Simulation summary

orthorhombic FeCo4Zn (Cmmm, No. 65) by DFT (r2SCAN) → wavelength of the dip in reflectivity 460 nm, reflectivity at the dip 53 %
tetragonal LaCuZnGe2 (I-4m2, No. 119) by DFT (r2SCAN) → wavelength of the dip in reflectivity 560 nm, reflectivity at the dip 51 %
ZrPd5Al4 (P4/mmm) by DFT (r2SCAN) → wavelength of the dip in reflectivity 440 nm, reflectivity at the dip 26 %
tetragonal Zr2NiPdAu2In2 (P-4m2, No. 115) by DFT (r2SCAN) → wavelength of the dip in reflectivity 580 nm, reflectivity at the dip 42 %
orthorhombic ScTiIr (Pnma, No. 62) by DFT (r2SCAN) → wavelength of the dip in reflectivity 530 nm, reflectivity at the dip 41 %
rhombohedral Bi6O8F (R-3, No. 148) by DFT (r2SCAN) → wavelength of the dip in reflectivity 690 nm, reflectivity at the dip 9 %
Ba2AuGa3 (Fmmm) by DFT (r2SCAN) → wavelength of the dip in reflectivity 490 nm, reflectivity at the dip 30 %
Li9Al4Sn5 (P-3m1) by DFT (r2SCAN) → wavelength of the dip in reflectivity 720 nm, reflectivity at the dip 50 %
Ge3Se2S (C2/m) by DFT (r2SCAN) → wavelength of the dip in reflectivity 400 nm, reflectivity at the dip 65 %
orthorhombic SrYCu2 (Amm2, No. 38) by DFT (r2SCAN) → wavelength of the dip in reflectivity 400 nm, reflectivity at the dip 34 %
beta-CuSe by r2SCAN+rVV10 → wavelength of the dip in reflectivity 660 nm, reflectivity at the dip 33 %
cubic SrMo4O12 (Im-3m, No. 229) by r2SCAN+U → wavelength of the dip in reflectivity 670 nm, reflectivity at the dip 1 %